In8PAs3Sb4 (R3m) by PBEsol -> volume 31.0 Å³ per atom
BePb4SSe4 (R3m) by MACE-MPA-0 (machine-learned potential) -> volume 32.8 Å³ per atom
Pt2CuAl (Fm-3m) by PBEsol -> volume 13.6 Å³ per atom
Mg3ZrIr4 (P4/mmm) by PBEsol -> volume 15.3 Å³ per atom
GaAl2BN4 (I-42m), at a pressure of 3 GPa by PBEsol -> volume 9.2 Å³ per atom
Rh3Pd (I4/mmm) by PBEsol -> volume 13.7 Å³ per atom
MgScZr2N (P4/mmm) by MS-PBEl -> volume 18.5 Å³ per atom
CdCuOS (P4/nmm), +0.75% biaxial strain in the (100) plane by PBEsol -> volume 15.9 Å³ per atom
HgMg4S2Te3 (R3m) by r2SCAN -> volume 29.4 Å³ per atom
ScTiNi4 (F-43m) by r2SCAN -> volume 12.8 Å³ per atom
InGa3P3As (R3m) by HSE06 -> volume 22.3 Å³ per atom
Ga2Al2P3Sb (C2) by r2SCAN -> volume 22.3 Å³ per atom
HfZr3O8 (P2/m) by r²SCAN+D3(BJ) -> volume 12.7 Å³ per atom
La3NiAl5 (P-62m) by SCAN -> volume 22.6 Å³ per atom
Ti2TaCN2 (Imm2) by r2SCAN -> volume 10.1 Å³ per atom
wolframite-type ScTaO4, -1% axial strain in the [010] direction by r²SCAN+SOC -> volume 11.6 Å³ per atom
CSi2 (C2/m) by PBEsol -> volume 13.1 Å³ per atom
Mo5Al (P2/m) by r2SCAN -> volume 15.4 Å³ per atom
Si2STe2Se (Cm) by r²SCAN+rVV10 -> volume 31.1 Å³ per atom
La3SnO (Pm-3m) by PBEsol -> volume 24.9 Å³ per atom
BaIn2Ga2 (I4/mmm), at a pressure of 6 GPa by HSE06 -> volume 23.5 Å³ per atom
Pd4AuSn (C2/m), +0.75% axial strain in the [001] direction by PBEsol -> volume 15.7 Å³ per atom
TaVIr6Al4 (I4/mmm) by SOGGA -> volume 13.7 Å³ per atom
TlGaF6 (R-3) by BLYP -> volume 14.6 Å³ per atom